r²SCAN+rVV10 gives Hg3Se2S(0 0 1) [#9] (Hg termination above Se2S and, on the other side, 2 Hg termination above Se2S) a surface energy γ̄ (mean of top and bottom surfaces) of 0.43 J m-2 and an average tensile surface stress (τ11 + τ22)/2 of 0.2 N/m.
r2SCAN predicts that Pd5AlSi(1 0 1) [#123] (Pd termination above Pd and Pd and, on the other side, Pd termination above Pd and AlSi) has a surface energy γ̄ (mean of top and bottom surfaces) of 1.60 J m-2 and an average tensile surface stress (τ11 + τ22)/2 of 1.9 N/m.
r2SCAN gives D022 HfGa3(1 0 1) (Ga termination above Ga and Hf and, on the other side, Ga termination above Hf) a surface energy γ̄ (mean of top and bottom surfaces) of 1.48 J m-2 and an average tensile surface stress (τ11 + τ22)/2 of 1.8 N/m.
r²SCAN+rVV10 gives the (110) surface of MgHg2CdSe4 [I-42m] (ending in Hg2Se2 over MgCdSe2 and, on the other side, ending in MgCdSe2 over Hg2Se2) a surface energy γ̄ (mean of top and bottom surfaces) of 0.42 J m-2 and an average tensile surface stress (τ11 + τ22)/2 of 0.3 N/m.
r2SCAN gives cubic Laves phase YAl2(1 1 1) (3 Al termination above Y and, on the other side, Y termination above Al) a surface energy γ̄ (mean of top and bottom surfaces) of 1.39 J m-2 and an average tensile surface stress (τ11 + τ22)/2 of 1.3 N/m.
r2SCAN gives the (100) surface of Nb2Co21B6 [Fm-3m] (ending in 4 Co over 4 Co and B and, on the other side, ending in Co5B4 over 4 Co) a surface energy γ̄ (mean of top and bottom surfaces) of 3.00 J m-2 and an average tensile surface stress (τ11 + τ22)/2 of 1.6 N/m.
r2SCAN gives LaYO3(0 1 1) [#73] (LaO termination above O and, on the other side, O termination above Y) a surface energy γ̄ (mean of top and bottom surfaces) of 1.06 J m-2, an energy of occupied surface states above the valence band maximum of 0.19 eV, an energy separation of unfilled surface states below the conduction-band bottom of 0.61 eV and an average tensile surface stress (τ11 + τ22)/2 of 0.3 N/m.
r2SCAN gives SrAg2Al5(0 1 1) [#71] (Sr termination above Al and, on the other side, Al termination above Ag) a surface energy γ̄ (mean of top and bottom surfaces) of 1.08 J m-2 and an average tensile surface stress (τ11 + τ22)/2 of 1.1 N/m.
r²SCAN+rVV10 gives ScInSe2(01-12) [#160] (a half layer of In termination above Se) a surface energy γ̄ (mean of top and bottom surfaces) of 0.55 J m-2 and an average tensile surface stress (τ11 + τ22)/2 of 0.4 N/m.
r2SCAN gives pyrochlore Yb2Ru2O7(1 1 0) (YbRuO3 termination above 2 O and, on the other side, 2 O termination above YbRu) a surface energy γ̄ (mean of top and bottom surfaces) of 1.56 J m-2 and an average tensile surface stress (τ11 + τ22)/2 of 1.3 N/m.
r2SCAN gives Ni4Al3Ge(10-11) [#146] (NiAl termination above NiAl and NiAl and, on the other side, NiGe termination above NiAl) a surface energy γ̄ (mean of top and bottom surfaces) of 1.71 J m-2 and an average tensile surface stress (τ11 + τ22)/2 of 2.2 N/m.
r²SCAN+rVV10 gives Th3P4-type La3Se4(2 1 1) (a half layer of Se termination above Se and La) a surface energy γ̄ (mean of top and bottom surfaces) of 0.84 J m-2 and an average tensile surface stress (τ11 + τ22)/2 of 0.8 N/m.
r2SCAN gives La2Pd2AsPO2(0 0 1) [#99] (As termination above 2 Pd and, on the other side, La termination above 2 O, La and P) a surface energy γ̄ (mean of top and bottom surfaces) of 0.98 J m-2 and an average tensile surface stress (τ11 + τ22)/2 of -1.3 N/m.
r2SCAN gives T2-Mo5SiB2(1 1 0) (2 Mo termination above Mo2Si2 and, on the other side, B termination above Mo4B2) a surface energy γ̄ (mean of top and bottom surfaces) of 3.05 J m-2 and an average tensile surface stress (τ11 + τ22)/2 of 2.8 N/m.
r²SCAN+rVV10 predicts that Sr7Bi3O2(1 0 3) [#139] (Bi termination above Sr and, on the other side, Sr termination above SrO) has a surface energy γ̄ (mean of top and bottom surfaces) of 0.62 J m-2 and an average tensile surface stress (τ11 + τ22)/2 of 0.6 N/m.
r²SCAN+rVV10 predicts that Ag2CuSnSe4(1 1 0) [#82] (AgCuSe2 termination above Se and, on the other side, Se termination above AgSn) has a surface energy γ̄ (mean of top and bottom surfaces) of 0.52 J m-2 and an average tensile surface stress (τ11 + τ22)/2 of 0.3 N/m.
r²SCAN+U predicts that the (001) surface of Y2MgVO6 [P21/c] (ending in 1.5 O (out of 2 O) over MgV and, on the other side, ending in 0.5 O (out of 2 O) over Y2O2, 2 O, MgV, 2 O, Y2O2, 2 O and MgV) has a surface energy γ̄ (mean of top and bottom surfaces) of 1.64 J m-2, an energy of occupied surface states above the valence band maximum of 0.38 eV and an average tensile surface stress (τ11 + τ22)/2 of 1.0 N/m.
r²SCAN+U predicts that SrMoSiO5(1 1 0) [#15] (SiO termination above O and, on the other side, Sr termination above O) has a surface energy γ̄ (mean of top and bottom surfaces) of 1.22 J m-2, an energy of occupied surface states above the valence band maximum of 0.22 eV, an energy separation of unfilled surface states below the conduction-band bottom of 0.16 eV and an average tensile surface stress (τ11 + τ22)/2 of -0.8 N/m.
r2SCAN gives FeNiP6(1 1 0) [#12] (P termination above 2 P and, on the other side, 2 P termination above FeNiP2) a surface energy γ̄ (mean of top and bottom surfaces) of 1.52 J m-2 and an average tensile surface stress (τ11 + τ22)/2 of -0.5 N/m.
r2SCAN predicts that the (010) surface of CaPbO3 [Pnma] (ending in CaO over O and, on the other side, ending in O over Pb) has a surface energy γ̄ (mean of top and bottom surfaces) of 1.06 J m-2, an energy of occupied surface states above the valence band maximum of 0.37 eV, an energy separation of unfilled surface states below the conduction-band bottom of 0.43 eV and an average tensile surface stress (τ11 + τ22)/2 of 0.4 N/m.
r2SCAN gives Sr6TiO8(1 0 0) [#225] (Sr2TiO4 termination above O and, on the other side, O termination above Sr4O2) a surface energy γ̄ (mean of top and bottom surfaces) of 0.53 J m-2, an energy of occupied surface states above the valence band maximum of 0.50 eV, an energy separation of unfilled surface states below the conduction-band bottom of 0.59 eV and an average tensile surface stress (τ11 + τ22)/2 of 1.1 N/m.
r2SCAN gives SmAu2Al2(0 0 1) [#129] (Sm termination above Au and, on the other side, Al termination above 2 Au) a surface energy γ̄ (mean of top and bottom surfaces) of 1.47 J m-2 and an average tensile surface stress (τ11 + τ22)/2 of 0.8 N/m.
r2SCAN gives YRh4Ga2Al(10-11) [#166] (a half layer of Ga termination above Rh) a surface energy γ̄ (mean of top and bottom surfaces) of 1.91 J m-2 and an average tensile surface stress (τ11 + τ22)/2 of 2.8 N/m.
r2SCAN predicts that the (11-1) surface of Sr2InTaO6 [C2/m] (ending in Sr1.5O1.5 (out of Sr2O2) over O and, on the other side, ending in Sr0.5O0.5 (out of Sr2O2) over O) has a surface energy γ̄ (mean of top and bottom surfaces) of 1.29 J m-2, an energy of occupied surface states above the valence band maximum of 0.34 eV, an energy separation of unfilled surface states below the conduction-band bottom of 1.03 eV and an average tensile surface stress (τ11 + τ22)/2 of 1.1 N/m.
r2SCAN predicts that Y3Zn3Al2(0 0 1) [#63] (Y termination above Al and, on the other side, YZn termination above Y) has a surface energy γ̄ (mean of top and bottom surfaces) of 1.18 J m-2 and an average tensile surface stress (τ11 + τ22)/2 of 1.0 N/m.
r2SCAN gives the (0001) surface of Hf3TaC4 [R-3m] (ending in half a plane of Hf over C, Hf, C and Hf and, on the other side, ending in half a plane of Hf over C and Ta) a surface energy γ̄ (mean of top and bottom surfaces) of 4.25 J m-2 and an average tensile surface stress (τ11 + τ22)/2 of 0.6 N/m.
r2SCAN predicts that TiPdAl(10-11) [#194] (Pd termination above Ti and, on the other side, Al termination above Ti) has a surface energy γ̄ (mean of top and bottom surfaces) of 1.99 J m-2 and an average tensile surface stress (τ11 + τ22)/2 of 1.5 N/m.
r2SCAN gives the (010) surface of YPdSi [Pmmn] (ending in Pd over Si and, on the other side, ending in 2 Y over Pd) a surface energy γ̄ (mean of top and bottom surfaces) of 1.69 J m-2 and an average tensile surface stress (τ11 + τ22)/2 of 1.7 N/m.
r2SCAN predicts that ordered Ge0.4375Si0.5625(0 0 1) [#6] (Ge2Si2 termination above GeSi3, Ge3Si, GeSi3, Ge2Si2 and GeSi3 and, on the other side, 4 Ge termination above 4 Si) has a surface energy γ̄ (mean of top and bottom surfaces) of 1.40 J m-2 and an average tensile surface stress (τ11 + τ22)/2 of 0.3 N/m.
r2SCAN predicts that the (100) surface of DyCoIn5 [P4/mmm] (ending in DyCoIn2 over 3 In and, on the other side, ending in 3 In over DyCoIn2) has a surface energy γ̄ (mean of top and bottom surfaces) of 0.99 J m-2 and an average tensile surface stress (τ11 + τ22)/2 of 1.8 N/m.
r2SCAN predicts that BaIrAl9(10-10) [#194] (2 Ba termination above Al and, on the other side, Al termination above 4 Al) has a surface energy γ̄ (mean of top and bottom surfaces) of 1.01 J m-2 and an average tensile surface stress (τ11 + τ22)/2 of 0.2 N/m.
r2SCAN predicts that GdZnTl(10-11) [#194] (Gd termination above Zn and, on the other side, Zn termination above Tl) has a surface energy γ̄ (mean of top and bottom surfaces) of 1.10 J m-2 and an average tensile surface stress (τ11 + τ22)/2 of 0.8 N/m.